Simulation summary

| crystal | symmetry | case | theory | QTAIM charge of Ag in the ground-state configuration [e] | m_Ag, lowest-energy state [μB] | defect-induced volume change upon relaxation, lowest-energy state [Å^3] | minimum Ag-Al distance in the ground state [Å] | minimum Ag-Ru distance in the ground state [Å] |
|---|---|---|---|---|---|---|---|---|
| RuAl | Pm3̄m, no. 221 | vacancy-mediated migration of Ag, substitutional on the Ru site, paired with V_Ru | r2SCAN meta-GGA | -1.02 | 0.0 | 2.5 | 2.70 | 2.91 |